Formula, Symmetry, Theory, Result
Ta₂Ti₂C₃, "C2/m, No. 12", r2SCAN, resistivity times mean free path along worst axis 26.9 ×10⁻¹⁶ Ω m²
Na₂SrMgP₂O₈, "C2/c, No. 15", r2SCAN, shear modulus 56.8 GPa; Young's modulus 141 GPa; Poisson ratio 0.24; density 3.57 g/cm³; hydrostatic bulk modulus 88.9 GPa; universal anisotropy index 0.10